DFT results

When a surface O atom (bonded to 4 Al; 2.3 Å below the surface's top heavy atom; one of 10 alike) of hydroxylated α-Al2O3(1-102) surface with 4.1 terminal and 4.1 bridging OH groups per nm² is calculated with PBEsol ΔSCF on r2SCAN+rVV10 geometries, the O 1s ionization potential (IP, relative to vacuum, aligned to one experimental line) is 535.93 eV and the O 1s CLS relative to the substrate component is 0.07 eV.
We ran PBEsol ΔSCF on r2SCAN+rVV10 geometries on a surface O atom (bonded to H and Hf, and to Si of the adsorbate; donating an H bond to O; 0.4 Å above the adsorbate-free surface's top heavy atom) beside reacted SiMe3(OMe) (split into C3H9Si (on O) and CH3O (on Hf)) on hydroxylated (-111) face of monoclinic-phase HfO2 bearing 2.3 terminal and 2.3 bridging OH groups per square nanometer (θ = 0.76 nm⁻²) (remark: its lab check passed, but had no case like this; other products may be lower) and found that its O 1s binding energy (referenced to the vacuum level of the adsorbate-free surface, calibrated to one measured line) is 537.42 eV and its O 1s CLS relative to the substrate component is 2.08 eV.
When an O atom (in a molecule with no bond to the surface; bonded to H and C; donating an H bond to O) of intact adsorbed acetylacetone (enol) on amorphous SiO2 with 4.1 OH per nm² (coverage 0.69 per nm²) is calculated with HSE06 ΔSCF on r2SCAN+rVV10 geometries (remark: its lab check passed, but had no case like this; one small patch, and a learned potential made the glass; the surface is metastable, as it has a lower form), the O 1s binding energy (referenced to the vacuum level of the adsorbate-free surface, calibrated to one measured line) is 538.76 eV and the O 1s CLS relative to the substrate component is 0.59 eV.
We ran PBEsol ΔSCF on r2SCAN+rVV10 geometries on an O atom (bonded to C and Si, and to W of the surface) of intact adsorbed SiMe3(OMe) on pristine W(110) (θ = 0.88 nm⁻²) (remark: its lab check passed, but had no case like this) and found that its O 1s binding energy (referenced to the Fermi level, calibrated to one measured line) is 533.04 eV.
We ran HSE06 ΔSCF on r2SCAN+rVV10 geometries on an O atom (in C2HF3O2; bonded to H and C) of reacted CF3COOH (inserted into a surface Si-Si bond) on Cl–Si(100)(2×1) with one Si–Cl bond per dimer atom (θ = 0.85 nm⁻²) (remark: other products may be lower) and found that its O 1s binding energy (referenced to the vacuum level of the adsorbate-free surface, calibrated to one measured line) is 538.75 eV.
When an O atom (in MoO2; bonded to Mo; accepting an H bond from O; one of 2 alike) of the adsorbed product of the step O-H* + O-MoO2Cl* → (O)2MoO2* + HCl (earlier: MoO2Cl2 binds at O-H and loses Cl as HCl) on amorphous InGaZnO4 surface at a coverage of 6.9 OH per nm² (θ = 0.86 nm⁻²) is calculated with r2SCAN ΔSCF on r2SCAN+rVV10 geometries (remark: its lab check passed, but had no case like this; one small patch, and a learned potential made the glass; the surface is metastable, as it has a lower form; the product may have lower forms), the O 1s binding energy (referenced to the vacuum level of the adsorbate-free surface, calibrated to one measured line) is 535.32 eV, the O 1s CLS relative to the substrate component is 0.77 eV, the initial-state O 1s chemical shift referenced to the substrate signal is 0.52 eV and the O 1s final-state shift vs. the substrate line is 0.25 eV.
We ran PBEsol ΔSCF on r2SCAN geometries on an O atom (bonded to 3 Al at 1.74 to 1.82 Å; 3.9 Å into the amorphous Al2O3 from the electrode's outer plane) in a stack of TiN(001)/a-Al2O3/TiN(001) stack (remark: atoms' shifts narrowly missed their lab check; one small model of the interface; the stack has a lower, rebuilt form; the oxide's binding energies are probably too high) and found that its O 1s binding energy relative to the Fermi level, calibrated to one measured line is 532.59 eV.
We ran r2SCAN ΔSCF on r2SCAN+rVV10 geometries on a surface O atom (bonded to H and Zn, and to Mo of the adsorbate; 0.7 Å above the adsorbate-free surface's top heavy atom) beside the adsorbed product of the step O-H* + MoO2Cl2 → O-MoO2Cl* + HCl on hydroxylated wurtzite ZnO(0001), with 5.6 bridging OH per nm² (coverage 0.92 per nm²) (remark: its lab check passed, but had no case like this; the slab has an unscreened polarization field; the slab's own field lowers the top's lines by roughly 0.2 eV against the substrate's; the product may have lower forms) and found that its O 1s binding energy (referenced to the vacuum level of the adsorbate-free surface, calibrated to one measured line) is 535.50 eV, its O 1s CLS relative to the substrate component is 2.23 eV and its initial-state O 1s chemical shift referenced to the substrate signal is 1.16 eV.
When an O atom (bonded to H, and to Ti of the surface) of intact adsorbed OH on bare TiN(100) (coverage 0.86 per nm²) is calculated with PBEsol ΔSCF on r2SCAN+rVV10 geometries (remark: its lab check passed, but had no case like this), the O 1s binding energy (referenced to the Fermi level, calibrated to one measured line) is 531.12 eV.
When bare MgO(100) is calculated with HSE06 ΔSCF on r2SCAN+rVV10 geometries, the interior O 1s XPS peak position (ca. 2 Å deep) on a vacuum-referenced binding-energy scale calibrated with one measured line is 533.69 eV.
When an O atom (bonded to C, and to Al of the surface; one of 2 alike) of intact adsorbed W(CO)6 on bare NiAl(110) (coverage 1.08 per nm²) is calculated with PBEsol ΔSCF on r2SCAN+rVV10 geometries (remark: its lab check passed, but had no case like this; at best metastable, as a reacted form is lower), the O 1s binding energy (referenced to the Fermi level, calibrated to one measured line) is 531.74 eV.
We ran r2SCAN ΔSCF on r2SCAN+rVV10 geometries on an O atom (bonded to H and C, and to Ru of the surface; donating an H bond to O) of intact adsorbed hexafluoroacetylacetone (enol) on pristine Ru(0001) (θ = 0.99 nm⁻²) (remark: its lab check passed, but had no case like this) and found that its O 1s binding energy (referenced to the Fermi level, calibrated to one measured line) is 532.35 eV.
When an O atom (bonded to C and Mo) of intact adsorbed Mo(CO)6 on Ir(111) slab with a p(2×2) array of O adatoms in threefold fcc positions (¼ monolayer) (θ = 0.98 nm⁻²) is calculated with RPBE ΔSCF on r2SCAN+rVV10 geometries (remark: its lab check passed, but had no case like this; partly dissociated, with a bond stretched by over 18%; at best metastable, as a reacted form is lower; a bond of the surface opens), the O 1s binding energy (referenced to the Fermi level, calibrated to one measured line) is 532.55 eV.
When an O atom (bonded to 2 Ta at 2.16 to 2.23 Å and 2 Hf at 2.22 to 2.31 Å; 1.8 Å from the defect's centre; 1.9 Å into the amorphous HfO2 from the electrode's outer plane) at an O vacancy (2.0 Å into the amorphous HfO2 from the electrode's outer plane) in a stack of amorphous HfO2 between TaN(001) electrodes with 4.8 more O per nm² is calculated with r2SCAN ΔSCF (remark: atoms' shifts narrowly missed their lab check; one small model of the interface; the stack has a lower, rebuilt form; includes a wider rearrangement of the stack; atoms move off their sites; a lower structure may be missing; the oxide's binding energies are probably too high), the O 1s binding energy relative to the Fermi level, calibrated to one measured line is 530.71 eV.
We ran PBEsol ΔSCF on r2SCAN+rVV10 geometries on an O atom (in OH; bonded to H, and to Si of the surface) of reacted H2O2 (split into O (on Si), OH (on Si) and H2O (with OH from the slab, with no bond to the surface)) on Si0.5Ge0.5(100) slab with one Si-bound OH and one Ge-bound H per dimer, alternating between the two sides of the row (θ = 0.82 nm⁻²) (remark: one random arrangement of the alloy; other products may be lower) and found that its O 1s binding energy (referenced to the vacuum level of the adsorbate-free surface, calibrated to one measured line) is 536.59 eV.
When an O atom (in CO; bonded to C) of reacted COS (split into CO (on Cu) and S (on Cu)) on pristine Cu(111) (θ = 1.14 nm⁻²) is calculated with PBEsol ΔSCF on r2SCAN+rVV10 geometries (remark: its lab check passed, but had no case like this; other products may be lower), the O 1s binding energy (referenced to the Fermi level, calibrated to one measured line) is 531.49 eV.
We ran LAK ΔSCF on r2SCAN geometries on an O atom (bonded to 1 Ti at 1.83 Å and 2 Hf at 2.07 to 2.10 Å; 2.8 Å from the defect's centre; 1.8 Å into the amorphous HfO2 from the electrode's outer plane) at interstitial O (1.8 Å into the amorphous HfO2 from the electrode's outer plane) in a stack of TiN(001)/a-HfO2/TiN(001) (+5.2 O/nm²) (remark: atoms' shifts narrowly missed their lab check; one small model of the interface; the stack has a lower, rebuilt form; includes a wider rearrangement of the stack; atoms move off their sites; the oxide's binding energies are probably too high) and found that its O 1s binding energy relative to the Fermi level, calibrated to one measured line is 529.61 eV.
We ran HSE06 ΔSCF on r2SCAN+rVV10 geometries on a surface O atom (bonded to 3 Zr, and to C of the adsorbate; 0.4 Å below the adsorbate-free surface's top heavy atom) beside intact adsorbed acetic acid on bare monoclinic ZrO2(-111) (coverage 0.75 per nm²) (remark: its lab check passed, but had no case like this; at best metastable, as a reacted form is lower) and found that its O 1s binding energy (referenced to the vacuum level of the adsorbate-free surface, calibrated to one measured line) is 536.74 eV and its O 1s CLS relative to the substrate component is 1.56 eV.
We ran r2SCAN ΔSCF on an O atom (bonded to 2 Al at 1.79 to 1.93 Å and 2 W at 2.25 to 2.27 Å; 1.9 Å into the amorphous Al2O3 from the electrode's outer plane) in a stack of metal-insulator-metal stack (amorphous Al2O3, W(110) electrodes, O excess of 6.2 atoms/nm²) (remark: atoms' shifts narrowly missed their lab check; one small model of the interface; the stack has a lower, rebuilt form; the oxide's binding energies are probably too high) and found that its O 1s binding energy relative to the Fermi level, calibrated to one measured line is 531.15 eV.
When a surface O atom (bonded to 3 Sn; 2.0 Å below the surface's top heavy atom; one of 12 alike) of fluorinated rutile SnO2(110), with 4.7 terminal F and 4.7 bridging F per nm² is calculated with r2SCAN ΔSCF on r2SCAN+rVV10 geometries (remark: its lab check passed, but had no case like this), the O 1s ionization potential (IP, relative to vacuum, aligned to one experimental line) is 538.73 eV, the O 1s CLS relative to the substrate component is 0.08 eV, the initial-state O 1s chemical shift referenced to the substrate signal is -0.11 eV and the O 1s final-state shift vs. the substrate line is 0.19 eV.
We ran HSE06 ΔSCF on r2SCAN+rVV10 geometries on the amorphous Ta2O5 surface at a coverage of 4.7 OH per nm² (remark: its lab check passed, but had no case like this; one small patch, and a learned potential made the glass; the surface is metastable, as it has a lower form) and found that its interior O 1s XPS peak position (ca. 6 Å deep) on a vacuum-referenced binding-energy scale calibrated with one measured line is 535.32 eV.
We ran RPBE ΔSCF on r2SCAN+rVV10 geometries on an O atom (bonded to C, and to Si and Ti of the surface) of intact adsorbed acetic acid on bare C54-TiSi2(001) (coverage 0.64 per nm²) (remark: its lab check passed, but had no case like this; the thin slab distorts; the surface is metastable, as it has a lower form) and found that its O 1s binding energy (referenced to the Fermi level, calibrated to one measured line) is 532.01 eV.
When an O atom (bonded to C, and to Al and Ru of the surface) of intact adsorbed CF3COOH on bare, unpassivated (110) RuAl (θ = 1.00 nm⁻²) is calculated with r2SCAN ΔSCF on r2SCAN+rVV10 geometries (remark: its lab check passed, but had no case like this), the O 1s binding energy (referenced to the Fermi level, calibrated to one measured line) is 531.39 eV.
We ran PBEsol ΔSCF on r2SCAN+rVV10 geometries on an O atom (in CO; bonded to C) of reacted W(CO)6 (split into C5O5W (on Mo and O) and CO (on Mo)) on Mo(110) surface with a 1/2 ML (2×1) oxygen overlayer in threefold sites (θ = 0.89 nm⁻²) (remark: its lab check passed, but had no case like this; other products may be lower) and found that its O 1s binding energy (referenced to the Fermi level, calibrated to one measured line) is 531.31 eV.
When an O atom (bonded to 3 Hf at 2.04 to 2.27 Å; 3.5 Å into the amorphous HfO2 from the electrode's outer plane) in a stack of amorphous HfO2 between W(110) electrodes is calculated with r2SCAN ΔSCF (remark: atoms' shifts narrowly missed their lab check; one small model of the interface; the stack has a lower, rebuilt form; the oxide's binding energies are probably too high), the O 1s binding energy relative to the Fermi level, calibrated to one measured line is 530.93 eV.
We ran HSE06 ΔSCF on r2SCAN+rVV10 geometries on an O atom (bonded to C and Hf; one of 4 alike) of gaseous tetraisopropoxohafnium (Hf(OiPr)4) (free gas-phase molecule) (remark: its lab check passed, but lacked some of these elements) and found that its O 1s ionization potential (IP, relative to vacuum, aligned to one experimental line) is 536.37 eV and its EB(O 1s) − EB(O 1s of O bonded to 2 H in gas-phase H2O) is -3.53 eV.
When an O atom (bonded to 1 Ti at 1.96 Å and 2 Hf at 2.00 to 2.13 Å; 2.7 Å from the defect's centre; 1.9 Å into the amorphous HfO2 from the electrode's outer plane) at interstitial F (1.8 Å into the amorphous HfO2 from the electrode's outer plane) in a stack of MIM capacitor with TiN(001) electrodes, amorphous HfO2 and amorphous SiO2 dielectrics and 1.7 added O per nm² is calculated with LAK ΔSCF on r2SCAN geometries (remark: atoms' shifts narrowly missed their lab check; one small model of the interface; includes a wider rearrangement of the stack; the oxide's binding energies are probably too high), the O 1s binding energy relative to the Fermi level, calibrated to one measured line is 530.46 eV.
We ran HSE06 ΔSCF on r2SCAN+rVV10 geometries on an O atom (in ClMoO2; bonded to Mo) of the adsorbed product of the step MoO2Cl2 → MoO2Cl* + Cl* on bare, unpassivated (10-10) AlN (θ = 1.08 nm⁻²) (remark: its lab check passed, but had no case like this; the product may have lower forms) and found that its O 1s binding energy (referenced to the vacuum level of the adsorbate-free surface, calibrated to one measured line) is 535.66 eV.
When a surface O atom (bonded to H and Ti, and to Ti of the adsorbate; donating an H bond to O; level with the adsorbate-free surface's top heavy atom) beside the adsorbed product of the step O-Ti(OiPr)3* + O3 → O-Ti(OiPr)2(OCMe2-OOOH)* (earlier: Ti(OiPr)4 binds at O-H and loses OiPr as iPrOH) on hydroxylated anatase TiO2(001) at a terminal OH coverage of 4.7 nm⁻² (θ = 0.78 nm⁻²) is calculated with HSE06 ΔSCF on r2SCAN+rVV10 geometries (remark: its lab check passed, but had no case like this; the real surface's full reconstruction is left out; the product may have lower forms), the O 1s binding energy (referenced to the vacuum level of the adsorbate-free surface, calibrated to one measured line) is 536.91 eV and the O 1s CLS relative to the substrate component is 1.16 eV.
When an O atom (in O2; bonded to O, and to N of the surface) of reacted O2 (split into O (on N) and O (on Si)) on NH2/NH-terminated a-Si3N4 (4.3 NH2 nm⁻², 4.3 NH nm⁻²) (θ = 0.86 nm⁻²) is calculated with r2SCAN ΔSCF on r2SCAN+rVV10 geometries (remark: its lab check passed, but had no case like this; one small patch, and a learned potential made the glass; the surface is metastable, as it has a lower form; other products may be lower; less sure, as electrons probably drifted into a level that the hole pulls down), the O 1s binding energy (referenced to the vacuum level of the adsorbate-free surface, calibrated to one measured line) is 537.15 eV.